Simulation summary

V_O near the SiO₂/Al₀.₂₅Ga₀.₇₅N interface on the polar faces of Al₀.₂₅Ga₀.₇₅N, 1.0 Å inside a-SiO₂, from interface 1, the metal face (0001) of Al₀.₂₅Ga₀.₇₅N against SiO₂
functional: TASK
remark: one site in one model; shallow levels aren't counted; includes a wider rearrangement of the stack
stable charge state at the VBM of Al₀.₂₅Ga₀.₇₅N: 2 e

decomposition of adsorbed CHCHO to adsorbed HCO and adsorbed CH on the Rh(100) surface
functional: r2SCAN+rVV10//rev-vdW-DF2
remark: not checked against measurements
reaction energy for separately adsorbed reactants and products: -0.77 eV

a-InGaZnO (In:Ga:Zn = 2:3:1), H atom (of a hydroxyl; nearest O at 0.990 and 1.73 Å; its O has Ga at 1.89 Å (which has 4 O), In at 2.14 Å (4 O)) at an O vacancy holding two H (charge +2; as one H on metal and a hydroxyl; the missing O was bonded to 1 In and 2 Ga; nearest metals Ga at 1.8 Å, In at 2.2 Å, Ga at 2.5 Å, Ga at 3.4 Å and Ga at 3.8 Å)
functional: r2SCAN
remark: such values missed their lab check, which had only other elements; a learned potential made the glass
C_Q (e²qQ/h) of ²H: 0.216 MHz
quadrupole asymmetry parameter η: 0.08

(CH₃)₂NNH₂(a) → N(CH₃)₂(a) + NH₂(a) on Mo(110) precovered with 1.7 × 10¹⁴ C₆H₆/cm², 1.75 nm² of surface per periodic cell
functional: RPBE//rev-vdW-DF2
remark: any barrier to entering the layer is left out
E_TS relative to the gas-phase reactant: 0.23 eV

wurtzite CdS [P6₃mc], Re replacing Cd
functional: HSE06
minimum Re–S interatomic distance in charge state +3: 2.23 Å
Re off-site displacement, q = +3: 0.02 Å
minimum Re–S interatomic distance in charge state +2: 2.25 Å
Re off-site displacement, q = +2: 0.03 Å
minimum Re–S interatomic distance in charge state 0: 2.46 Å
Re off-site displacement, q = 0: 0.04 Å

monoclinic HfO₂ [P2₁/c], H interstitial adjacent to Y replacing Hf, charge -1, spin 1/2, about C1 symmetry, nucleus: Hf with 7 O at 2.04 to 2.26 Å, 5.64 Å from the atom with the most spin
functional: DD-PBE0 on HSE06 geometries
remark: this charge is never the stable one
spin-up minus spin-down electron count in the atom's Voronoi cell: 0.009 electrons

4H-SiC [P63mc], C on Si's site next to F on C's site, 4H polytype, charge +2, spin 1/2, on the hexagonal site of Si and the quasi-cubic site of C, about Cs symmetry, nucleus: C with 4 Si at 1.88 to 1.89 Å, 4.42 Å from the atom with the most spin, mean of 2 alike
functional: HSE06
¹³C isotropic hyperfine parameter a_iso: 22.0 MHz
anisotropic ¹³C HFC A_aniso (A∥ = A_iso + 2A_aniso): 1.49 MHz
spin-up minus spin-down electron count in the atom's Voronoi cell: 0.017 electrons
N_s↑ − N_s↓ in the atom's PAW sphere: 0.004 electrons
p contribution to the site's PAW-sphere spin magnetisation: 0.007 electrons

an extra Rh atom in organosilicate glass (SiCOH) with one methyl group to three Si, charge -1, Fermi level at mid-gap, mean over cells' lowest sites
functional: PBEsol on r2SCAN geometries
remark: not checked against measurements; the glass is a bond-switching model
solution energy with bulk rhodium as the reference state: 4.70 eV
E_sol vs. isolated Rh atom: -1.98 eV

CH₂N adsorbed on a silicon-terminated Mo₃Si(110) slab precovered with 11.8 nitrogen atoms per nm², 1.35 nm² of surface per periodic cell
functional: rev-vdW-DF2
remark: this method missed its lab check on clean surfaces; the surface itself rearranges; the layer rearranges into a higher form than its reference, and a lower one may exist; the layer has a lower arrangement that the search missed; may include a further rebuilding of the surface
formation energy taking CH₄(g), NH₃(g) and H₂(g) as reference states: 0.88 eV
change in E_ads with respect to the pristine surface (positive = less strongly bound): -0.09 eV

bare θ-TaN(0001), ending in Ta, surface Ta atom (bonded to 3 N, and to O and C of the adsorbate; level with the adsorbate-free surface's top heavy atom; Ta-N 2.22 to 2.27 Å, Ta-adsorbate O 2.09 Å, Ta-adsorbate C 2.36 Å) beside reacted acetic acid (split into C2H3O (on Ta), O (on Ta) and H (on Ta)), adsorption density 1.12 nm⁻²
functional: RPBE ΔSCF on r2SCAN+rVV10 geometries
remark: its lab check passed, but had no case like this; the surface is metastable, as it has a lower form; other products may be lower
Ta 4f7/2 binding energy shift relative to the substrate peak: -0.15 eV

initially bare α-MoO3(010), after replacing 1.5 O per nm² by S, 1.29 nm² cell
functional: r2SCAN+rVV10
remark: the slab may be too thin
highest occupied energy level in the top half of the slab with respect to vacuum: -8.14 eV
LUMO level of the upper half of the slab relative to vacuum: -6.20 eV

a-In-Ga-O (cation ratio In:Ga = 1:2), Ga atom (bonded to 5 O; 3.92 Å from the defect) (the higher in coupling of 2 such) at an O vacancy holding one H (charge +1; as H on metal; the missing O was bonded to 3 In and 1 Ga; nearest metals Ga at 1.9 Å, In at 2.1 Å, In at 2.3 Å, In at 2.7 Å and In at 3.6 Å)
functional: HSE06 on r2SCAN geometries
remark: such values missed their lab check; a learned potential made the glass
⁷¹Ga quadrupolar coupling constant C_Q: -11.8 MHz

C-type Sc₂O₃, H interstitial adjacent to a vacant O site, charge -1, atom: Sc with 1 H at 2.01 Å and 5 O at 2.08 to 2.23 Å, 2.0 Å from the defect
functional: r2SCAN ΔSCF
remark: such values missed their lab check, which had only other elements
Sc 2p core-level shift relative to the same site in the perfect crystal: -1.86 eV
Sc 2p binding energy minus its site-averaged value in the defect-free lattice: -1.89 eV
initial-state contribution to the Sc 2p core-level shift relative to the same site in the perfect crystal: -0.75 eV
screening contribution to the Sc 2p binding-energy shift with respect to the corresponding site in the pristine crystal: -1.11 eV

Ru2Al3 [I4/mmm], free-standing 0.44 nm diameter [110] nanowire, 5 atoms per repeat, as Al3Ru2
functional: PBEsol on rescaled r2SCAN geometries
remark: functionals differ widely on its moments; its moments gain little, and may vanish with more k-points
density of states at the Fermi level: 0.839 states/(eV atom)

the reaction Ni(iPr-dad)2* → Ni(iPr-dad)* + iPr-dad* on Al/Ni-terminated NiAl(110) precovered with 0.6 iPr-dad per nm², 1.64 nm² cell, iPr-dad: 1,4-diisopropyl-1,4-diazabutadiene
functional: r2SCAN+rVV10//rev-vdW-DF2
remark: the same calculation in rev-vdW-DF2 missed its lab check on clean surfaces' barriers; the path may rise further; any barrier to entering the layer is left out; only an estimate, as no saddle converged
E_TS relative to the gas-phase reactant: -0.48 eV

w-Zn₀.₆₇Mg₀.₃₃O with 4.17% Ce and 4.17% compensating vacancies on the cation sublattice, stress-free, one Zn₂₈Mg₁₆Ce₂O₄₈ SQS, homogeneous ferroelectric reversal along the path through the layered-hexagonal nonpolar reference
functional: HSE06 on r2SCAN+rVV10 geometries
calculated E_gap (at the transition state): 3.12 eV